Compound, Case, Functional, Remark, Result
the reaction RhF6* → RhF5* + F* on Si-terminated MnP-type RhSi(011) (axes b < a < c) precovered with 12.6 H per nm², 1.58 nm² cell, r²SCAN+rVV10//rev-vdW-DF2, the same calculation in rev-vdW-DF2 missed its lab check on clean surfaces' barriers; it may split as it lands, barrier height from the adsorbed reactant to the transition state 0.20 eV
gaseous OsCl4, name: osmium tetrachloride, binary-encounter-Bethe (BEB) theory on G0W0 levels//ωB97X-D3(BJ), not checked against measurements; a ground state's spin is unsure, "electron-impact ionization rate constant (Maxwellian EEDF, Te = 2 eV) 3.7e-16 m³/s; electron-impact ionization rate constant (Maxwellian EEDF, Te = 3 eV) 3.5e-15 m³/s; electron-impact ionization rate constant (Maxwellian EEDF, Te = 5 eV) 2.5e-14 m³/s; electron-impact ionization rate constant (Maxwellian EEDF, Te = 10 eV) 1.3e-13 m³/s"
a Si dangling bond (backed by three N) with added NH2 near the interface of Si3N4 on the polar faces of GaN, "1.0 Å into the amorphous Si3N4 from interface 2, the N face, (000-1), of GaN against Si3N4", HSE06, "one site in one model; the site was built around H, so may be tight; a lower structure may be missing; not checked against measurements", "dissociation energy into the defect plus a free NH2 radical (positive if bound), charge 0 conserved 4.25 eV; passivation energy relative to a free NH2 radical (positive for binding), mid-gap Fermi level in GaN 2.80 eV; Eb(NH2) relative to the isolated NH2 radical, Eb > 0 if bound, EF = EC of GaN 4.25 eV"
Ni at the Σ13 (431)[-111] symmetric tilt grain boundary in fcc Cu, "substituting for Cu, 1.02 solute atoms per nm²", PBEsol + Landauer transport, the same calculation in r2SCAN missed its lab check on pure metals' clean boundaries; the solute hardly binds there; the solute's site lies off the boundary plane; may not be converged, excess specific resistance relative to the clean boundary 0.010 fΩ m²; area-specific resistance 0.151 fΩ m²; mean probability of electron backscattering at the interface 14.9 %; G/A (Landauer) 0.9852 ×10¹⁵ S/m²
β-ZrF4(-111), "ligand transfer F* + SOCl2 → Cl* + SOFCl, which hands Cl to a top Zr atom (originally bonded to 6 F), 1.80 nm² cell", r²SCAN+rVV10, not checked against measurements, "adsorption energy before reaction (negative if bound) -0.72 eV; ΔE (separated reactants → separated products) 0.43 eV; energy of reaction from the isolated reactants to the adsorbed products, without desorption 0.69 eV; E_rxn for the most stable form of the surface found, isolated reactants to isolated products 0.22 eV"
a-SiO2 (4.1 OH/nm²), "intact adsorbed Hf(OiPr)4, coverage 0.34 per nm²", r²SCAN on r²SCAN+rVV10 geometries, "one small patch, and a learned potential made the glass; the surface is metastable, as it has a lower form; at best metastable, as a reacted form is lower", adsorbate-induced vacuum level shift relative to the adsorbate-free surface -0.18 eV
CH2NCH2 adsorbed on Al/Cu-terminated η2-CuAl(001) (axes b < c < a), -, r²SCAN+rVV10//rev-vdW-DF2, the same calculation in rev-vdW-DF2 missed its lab check, "ΔEf (vs. CH4(g), NH3(g), H2(g)) 1.90 eV"
"H-loss step CH3C(O)CHCCH* → CH2C(O)CHCCH* + H* on the ScSi(010) slab (Sc/Si-terminated, bulk cell edges c < a < b)", -, harmonic transition-state theory on rev-vdW-DF2, this method missed its lab check on barriers, "log10(k1/s⁻¹), forward step, T = 200 °C 3.5; log10(k1/s⁻¹), forward step, T = 300 °C 5.0; log10(k1/s⁻¹), forward step, T = 400 °C 6.1; lg(k_rev/s⁻¹) at 300 °C, site-normalised, unit coverages 5.4"
hydroxylated (001) surface of monoclinic HfO2 with 7.6 bridging OH groups per nm², "surface O atom (bonded to 2 Hf, and to Zn of the adsorbate; 0.7 Å below the adsorbate-free surface's top heavy atom; one of 2 alike) beside the adsorbed product of the step O-H* + ZnEt2 → O-ZnEt* + C2H6, coverage 0.95 per nm²", r²SCAN ΔSCF on r²SCAN+rVV10 geometries, "its lab check passed, but had no case like this; the product may have lower forms", BE(O 1s) relative to E_vac of the surface prior to adsorption (single-line experimental calibration) 534.85 eV; binding energy offset of the oxygen 1s photoemission peak from the substrate's own peak -0.45 eV; O 1s BE shift from the substrate line (initial-state part only) -0.50 eV; screening component of the substrate-referenced oxygen 1s binding-energy shift 0.05 eV
gas-phase oxidative addition Ir(EtCp)(CO) + SiH2Cl2 → IrH(SiHCl2)(EtCp)(CO), -, PBE0-D3(BJ)//ωB97X-D3(BJ), the same calculation in ωB97M-V missed its lab check on transition metals' reaction enthalpies; strong spin-orbit coupling is left out, ΔrH(298 K) -327.7 kJ/mol
monoclinic ZrO2(010) sandwiched between TiN(001) electrodes with an excess of 5.5 O atoms/nm², O atom (bonded to 2 Ti at 1.94 to 2.07 Å and 1 Zr at 2.01 Å; 2.7 Å from the defect's centre; 1.7 Å into the monoclinic ZrO2(010) from the electrode's outer plane) at F on O's site (2.0 Å into the monoclinic ZrO2(010) from the electrode's outer plane) in a stack, r²SCAN ΔSCF, atoms' shifts narrowly missed their lab check; one small model of the interface; the oxide's binding energies are probably too high, "O 1s XPS peak position in binding energy (EF = 0, calibrated to one measured peak) 529.82 eV"
silicon nitride wet-etch step in which two HF molecules cleave the Si-N bond of the model cluster Si(NH2)2(OH)-N(SiH3)2 in water, "3 further explicit waters, etchant at 1 mol/L, its parts already together, associative path", r²SCAN-D4/SMD//B3LYP-D4, this method missed its lab check, "G(INT3, adduct) − G(separated reactants) at 25 °C -110.6 kJ/mol; G_rel of the 4th TS (2 hydrogen transfers, 25 °C, zero at separated reactants) -52.2 kJ/mol; Gibbs free energy of the fourth intermediate (adduct) relative to the separated reactants at 25 °C -50.7 kJ/mol; Gibbs free energy of TS5 (H transfer) relative to the separated reactants at 25 °C -42.5 kJ/mol; G_rel of the 5th intermediate (adduct, T = 25 °C, referenced to separated reactants) -45.0 kJ/mol; G(TS6, Si-N breaking) − G(separated reactants) at 25 °C -43.0 kJ/mol"